{"formula": "FeCaB", "sg": "P4/nmm, No. 129", "xc": "r²SCAN+rVV10", "volume [Å³ per atom]": 17.5}
{"formula": "Ru₇Sc₄Ge₆(110) slab", "sg": "Im3̄m, No. 229", "xc": "r2SCAN", "surface energy [J/m²]": 1.73}
{"formula": "half-Heusler SnPdZr(100) slab", "xc": "r2SCAN", "remark": "may be polar", "surface energy [J/m²]": 1.74}
{"formula": "Cu₂GeSe₂S(310) slab", "sg": "Cmc2₁, No. 36", "xc": "r2SCAN", "surface energy [J/m²]": 0.31}
{"formula": "In₃Ca", "sg": "Pm3̄m, No. 221", "xc": "r2SCAN", "net moment [μB per atom]": 0.00}
{"formula": "W₂Na₂O₇", "sg": "Cmc2₁, No. 36", "xc": "HSE06", "computed least direct gap [eV]": 3.86, "computed band gap with spin-orbit coupling [eV]": 3.53}
{"formula": "LiKS", "sg": "P4/nmm, No. 129", "xc": "HSE06", "computed least direct gap [eV]": 4.19}
{"formula": "Tl4GeS4", "sg": "Cc", "lab value": "Tl4GeS4 (phase not stated): band gap = 2.1 eV", "xc": "HSE06, with r²SCAN's spin-orbit correction", "computed band gap in the cell [eV]": 2.25}
{"formula": "HfSi₂O₆", "sg": "C2/c, No. 15", "xc": "r2SCAN", "net moment [μB per atom]": 0.00}
{"formula": "La₈Ge₅Se", "sg": "I4̄, No. 82", "xc": "r2SCAN", "density [g/cm³]": 6.33, "energy above competing phases [meV/atom]": 27, "cohesive energy [eV/atom]": 4.93, "states at Fermi level [per eV per atom]": 1.03}
{"formula": "Th₄CSe₃", "sg": "Cmmm, No. 65", "xc": "r2SCAN", "volume [Å³ per atom]": 24.8}
{"formula": "HT-TiTbGe", "case": "spin-unpolarized", "xc": "r2SCAN", "remark": "4f levels left out", "computed band gap [eV]": 0.00}
{"formula": "YHf2N3", "sg": "P-3m1", "xc": "r2SCAN", "net moment [μB per atom]": 0.00}
{"formula": "KZnCO₃F", "sg": "P6̄c2, No. 188", "xc": "TASK", "computed excess of the least direct gap over the band gap in TASK [eV]": 0.00}
{"formula": "AlNaK₂P₂", "sg": "Ibam, No. 72", "xc": "r2SCAN", "volume [Å³ per atom]": 25.2}
{"formula": "SnMoO2", "sg": "C2/m", "xc": "r2SCAN", "density [g/cm³]": 6.99}